Computed values

Formula & Symmetry & System & Method & Result \\
\hline
Zn2HfO4 & #12 & biaxial ε∥ = -0.5%, (010) plane & DD-RSH-CAM+SOC & calculated direct band gap 6.190 eV \\
Cs2TlInTe2 & #6 & - & LDA & enthalpy of formation -0.64 eV/atom \\